orthorhombic MgCd₂Zn₂Te₅ (Imm2) / GGA-PBEsol / hole conductivity effective mass (directional harmonic mean) 0.207 m_0 / isotropic shear modulus μ (Hill approximation) 16.14 GPa / Hill-averaged Young's modulus 43.09 GPa / Poisson's ratio from the Hill-averaged bulk and shear moduli 0.335 / aggregate compressional wave velocity V_P 3.478 km/s
AlB2-type chromium diboride, (112̄0)-oriented surface, film 4.4 angstroms in thickness / GGA-PBEsol / average nearest-neighbour interatomic distance 1.867 Å / slab thickness between the outermost nuclei 3.068 Å / shortest interatomic distance 1.703 Å